Simulation summary

Calculations on a neutral magnesium vacancy (V_Mg) in Zn₂Au₄LaMg (space group R-3m, No. 166) (32-atom cell, from the pure elements) with PET-OMAD-S (machine-learned potential) yield a defect formation energy of 1.4 eV.

With GGA-PBEsol, we obtain for a neutral Sc vacancy (10-fold site) in Sc3Si5 (space group P1) (32-atom cell, Si-rich) a defect formation energy of 1.9 eV.

Calculations on a neutral indium vacancy (V_In) (12-fold site) in In₃Ir (space group Cmcm, No. 63) (24-atom cell, In-rich) with optB88-vdW (remark: doubtful: it includes the strain energy of another functional's geometry) yield a defect formation energy of 0.8 eV.

With MACE-MPA-0 (machine-learned potential), we obtain for neutral scandium on the platinum site (Sc_Pt) in AuPt₂Sc₃ (space group P4/mmm, No. 123) (24-atom cell, from the pure elements) a defect formation energy of 2.6 eV.